Computed values

r2SCAN predicts that Si replacing Al in AlCl₆Cs₂Li in Fm3̄m (1 in 4) has a ΔE_sub of 3.86 eV.
MS-B86bl gives a slab cut parallel to the (100) plane of Ge₃N₄O₃Y₂ (about 8 Å thick (on the ordered crystal's own axes), with As for the outermost N) an ionization energy of 5.42 eV.
HSE06 predicts that SSc₂Si (112̄0) in R3̄m (7.4 Å film) has a theoretical energy gap of 0.00 eV.
HSE03 gives AlAsIn₄P₄ (100) in I4̄m2 (4.1 Å film) an ionization energy of 5.54 eV.